Computed values

Gd$_2$C$_3$O$_9$ (I2$_1$3, no. 199) | r²SCAN | EFG V$_{zz}$ (Gd): 8.40 ×10²¹ V/m² | electric field gradient asymmetry η at the gadolinium nucleus: 0.00 | magnitude of the Gd quadrupole coupling constant: 258 MHz | highest zero-field quadrupole resonance frequency of the Gd nuclei: 129 MHz | EFG V$_{zz}$ (C): 2.95 ×10²¹ V/m² | electric field gradient asymmetry η at the carbon nucleus: 0.13
NpCs$_3$F$_7$ (Cm, no. 8) | r²SCAN | computed band gap: 2.0 eV